First-principles data

Nb3AuC in Cmcm
functional: r2SCAN
first-neighbor distance r(Nb–C): 2.16 Å
first-neighbor distance r(Nb–Au): 2.82 Å